DFT (r2SCAN) predicts that Nb₂CN (space group Cmmm, no. 65) (Cmmm-type ordering) has a DOS within ~0.4 eV of EF of 0.382 states/eV per atom.

DFT (r2SCAN) predicts that MnAl (manganese aluminum) (space group Pm3̄m, no. 221) (remark: not the ground state; doubtful) has a DOS within ~0.4 eV of EF of 1.091 states/eV per atom.

vdW-DF predicts that RbAu₄Al₆ (space group P6̄m2, no. 187) (in the RbAu₄In₆ lattice) has a DOS within ~0.4 eV of EF of 0.349 states/eV per atom.

DFT (PBE) predicts that Ta2NbWO8 (space group Imm2) (+1.6% biaxial strain in the (001) plane) has a DOS within ~0.4 eV of EF of 0.388 states/eV per atom.

PBE+D3(BJ) predicts that TaWMo₂S₈ (space group Pmm2, no. 25) (+1.6% [001] uniaxial strain, lateral dimensions fixed) has a DOS within ~0.4 eV of EF of 0.225 states/eV per atom, an elastic strain energy of 2.944 meV atom⁻¹ and a uniaxial stress (tension positive) of 3.486 GPa.

DFT (LDA) gives B₂NAs (space group Imm2, no. 44) (in the B₂NP lattice) a DOS within ~0.4 eV of EF of 0.050 states/eV per atom.

DFT (LDA) predicts that NbW₂MoS₈ (space group Pmm2, no. 25) (+2% (010) biaxial strain) has a DOS within ~0.4 eV of EF of 0.230 states/eV per atom, an elastic strain energy of 12.16 meV atom⁻¹ and an average of the two in-plane principal stresses (tension taken as positive) of 5.489 GPa.

DFT (PBE) gives VW₂MoS₈ (space group P3m1, no. 156) a DOS within ~0.4 eV of EF of 0.151 states/eV per atom, a spin polarisation near the Fermi level of -21.77 % and a largest on-site spin moment of 0.866 Bohr magnetons.

DFT (r2SCAN) gives FePd (space group R-3m) (no spin) a DOS within ~0.4 eV of EF of 1.924 states/eV per atom.

DFT (r2SCAN) gives Mo₃VS₇Se (space group Cm, no. 8) (under 2 GPa pressure) (remark: doubtful) a DOS within ~0.4 eV of EF of 0.240 states/eV per atom.

DFT (r2SCAN) gives Mg2CeCu9 (space group P63/mmc) (-1% biaxial strain in the (11-20) plane) a DOS within ~0.4 eV of EF of 0.762 states/eV per atom.

DFT (r2SCAN) gives LuNi₄P₂ (space group P4₂/mnm, no. 136) a DOS within ~0.4 eV of EF of 0.659 states/eV per atom.

revPBE gives TaNbCo₄ (space group P6̄m2, no. 187) (ISPIN = 1) a DOS within ~0.4 eV of EF of 1.429 states/eV per atom.

PBE+D3(BJ) gives TaMo₃S₅Se₃ (space group Pm, no. 6) (under uniaxial strain of +0.75% in the [001] direction) a DOS within ~0.4 eV of EF of 0.234 states/eV per atom, an elastic strain energy of 0.088 meV atom⁻¹ and a uniaxial stress (tension positive) of 0.468 GPa.

DFT (PBEsol) gives AgO2 (space group Fd-3m) (remark: doubtful) a DOS within ~0.4 eV of EF of 1.070 states/eV per atom.

rev-vdW-DF2 gives Si₃C₂Ge (space group P3m1, no. 156) a DOS within ~0.4 eV of EF of 0.244 states/eV per atom.

PW91 predicts that Ta₂Al₃C₄ (space group P6₃/mmc, no. 194) has a DOS within ~0.4 eV of EF of 0.137 states/eV per atom.

r2SCAN+rVV10 gives V2Pt2SSe7 (space group P3m1) a DOS within ~0.4 eV of EF of 0.485 states/eV per atom, a spin polarisation near the Fermi level of 69.03 % and a largest on-site spin moment of 1.628 Bohr magnetons.

DFT (PBEsol) predicts that Hf₅NbC₆ (space group C2/m, no. 12) (+1% (001) biaxial strain) has a DOS within ~0.4 eV of EF of 0.191 states/eV per atom.

rSCAN predicts that Hf₂W₂AlC₃ (space group P3̄m1, no. 164) (+3% (0001) biaxial strain) has a DOS within ~0.4 eV of EF of 0.308 states/eV per atom.

DFT (PBEsol) gives cubic BaFeO3 (space group Pm-3m) (spins alternating (110) planes) a DOS within ~0.4 eV of EF of 0.288 states/eV per atom, a largest on-site spin moment of 2.907 Bohr magnetons and an energy relative to the ferromagnetically initialized state of 120.4 meV per Fe atom.

DFT (PBEsol) predicts that HfCrN₂ (space group P6̄, no. 174) (in the HfMoN₂ lattice) has a DOS within ~0.4 eV of EF of 0.517 states/eV per atom.

DFT (PBEsol) gives NbMnC (space group Pnc2, no. 30) a DOS within ~0.4 eV of EF of 0.706 states/eV per atom, a spin polarisation near the Fermi level of 17.59 % and a largest on-site spin moment of 1.460 Bohr magnetons.

DFT (PBE) predicts that Pd₄HfSi (space group Pmmn, no. 59) has a DOS within ~0.4 eV of EF of 0.447 states/eV per atom.